First-principles data

Q: What does HISS give for three-coordinated Ge defect (2 × Ge, 1 × O neighbors) near the interface of Ge(001) with GeO2 (0.9 Å into the Ge from interface 1, total charge 0, reaction: among the atoms of Ge-H + HCl, a step that breaks Ge-H and O-H and forms Ge-Cl and H-H) (remark: one path at one site in one model; a more direct path may be much lower; not checked against measurements)?
A: The saddle-point energy measured from the neutral passivated site and a gas-phase HCl molecule at infinite separation is 1.96 eV.